Computed values

OH-covered bixbyite-type Y2O3(111) with 3.1 nm⁻² bridge-bonded OH, after one-for-one Br-for-OH exchange of 2.1 OH nm⁻², reaction OH(surface) + HBr(g) → Br(surface) + H2O(g), simulation cell with a 1.94 nm² cross-section parallel to the surface / rev-vdW-DF2//r²SCAN+rVV10 (remark: not checked against measurements) / ΔEr averaged over coverage from 0 to this value -0.90 eV / average reaction energy from 1.0 per nm² to this coverage -0.71 eV
clean (2×2) adatom-reconstructed Si(111) surface, with rest atoms, after uptake of 5.2 F atoms/nm², reaction F(g) → F(surface), simulation cell with a 1.53 nm² cross-section parallel to the surface / HSE06//r²SCAN+rVV10 (remark: r2SCAN+rVV10 missed its lab check on metals; a rebuilt layer, which a real surface needn't reach) / ΔEr averaged over coverage from 0 to this value -5.50 eV
initially bare (110)-oriented rutile GeO2 after replacement of 3.7 × 10¹⁴ O atoms/cm² with 2 Br per atom removed, reaction O(surface) + Br2(g) → 2 Br(surface) + 1/2 O2(g), simulation cell with a 1.07 nm² cross-section parallel to the surface / rev-vdW-DF2//r²SCAN+rVV10 (remark: not checked against measurements; a rebuilt layer, which a real surface needn't reach; sensitive to the slab's thickness; this coverage is unstable against its neighbours, or a lower structure was missed) / ΔEr averaged over coverage from 0 to this value 0.90 eV
palladium (111) surface, bare before adsorption, with 3.8 × 10¹⁴ O atoms/cm² adsorbed, reaction 1/2 O2(g) → O(surface), simulation cell with a 0.79 nm² cross-section parallel to the surface / rev-vdW-DF2//r²SCAN+rVV10 (remark: r2SCAN+rVV10 missed its lab check; its electronic state is in doubt; r2SCAN+rVV10's magnetism here may be an artefact) / ΔEr averaged over coverage from 0 to this value -1.40 eV / average reaction energy from 1.3 per nm² to this coverage -1.41 eV